Simulation summary

pristine am-InGaZnO4 surface, surface Zn atom (bonded to 3 O, and to I of the adsorbate; 0.9 Å below the adsorbate-free surface's top heavy atom; one of 3 alike) beside reacted SiH2I2 (split into H2ISi (on O) and I (on Zn)), coverage 0.86 per nm² / PBEsol ΔSCF on r2SCAN+rVV10 geometries (remark: its lab check passed, but had no case like this; one small patch, and a learned potential made the glass; its calibration, in a metal, may not carry over; other products may be lower) / core-level Zn 2p3/2 binding energy (from the vacuum level of the adsorbate-free surface, calibrated to one measured line): 1027.81 eV
hydroxyl-terminated wurtzite ZnO(0001) with bridging OH at a surface density of 5.6 nm⁻², surface Zn atom (bonded to 5 O; 1.0 Å below the adsorbate-free surface's top heavy atom; one of 2 alike) beside the adsorbed product of the step OH* + aniline → NHPh* + H2O, coverage 0.92 per nm² / r2SCAN ΔSCF on r2SCAN+rVV10 geometries (remark: the slab has an unscreened polarization field; the slab's own field lowers the top's lines by roughly 0.2 eV against the substrate's; its calibration, in a metal, may not carry over; the product may have lower forms) / core-level Zn 2p3/2 binding energy (from the vacuum level of the adsorbate-free surface, calibrated to one measured line): 1024.17 eV